Calculated properties

We ran HSE06//r²SCAN+rVV10 on the removal of one surface atom as GaF3(g) on GaN(0001) at 3 F per 4 top-layer Ga, in which 2.9 N atoms per nm² have each been replaced by 3 F (cell area 1.05 nm²) (remark: not checked against measurements; a rebuilt layer, which a real surface needn't reach; an upper bound; the polar slab has an unscreened field) and found that its energy cost of removal at the easiest site found, with any ligands abstracted from the surface is 1.43 eV.
When the removal of one surface atom as SiO(g) on 14.9 O/nm² adsorbed on the initially bare 4H-SiC (11-20) surface (cell area 1.07 nm²) is calculated with HSE06//r²SCAN+rVV10 (remark: not checked against measurements; a lower structure may exist; a rebuilt layer, which a real surface needn't reach; an upper bound), the energy cost of removal at the easiest site found, with any ligands abstracted from the surface is 6.71 eV.
We ran RPBE//r²SCAN+rVV10 on the removal of one surface atom as SiI2(g) on H-terminated Si(110) (one H per top Si atom) with 2.4 H per nm² replaced by I (cell area 1.25 nm²) (remark: not checked against measurements; an upper bound) and found that its energy cost of removal at the easiest site found, with any ligands abstracted from the surface is 3.91 eV.
When the removal of one surface atom as GeO(g) on O-covered buckled-dimer Si<sub>0.5</sub>Ge<sub>0.5</sub>(100)-p(2×2) (1.6 O per nm², starting from the bare surface) (cell area 1.23 nm²) is calculated with HSE06//r²SCAN+rVV10 (remark: not checked against measurements; a rebuilt layer, which a real surface needn't reach; an upper bound; one random arrangement of the alloy), the energy cost of removal at the easiest site found, with any ligands abstracted from the surface is 4.78 eV.